Computed values

crystal  symmetry  method  result
RuCo$_2$Zr$_3$Sb$_3$  #156  r2SCAN  total magnetic moment per atom 0.0 μB per atom
AgPtBa$_2$ (001)  #38  r2SCAN  energy of oxygen adsorption with the regularized-restored SCAN (r²SCAN) functional -1.21 eV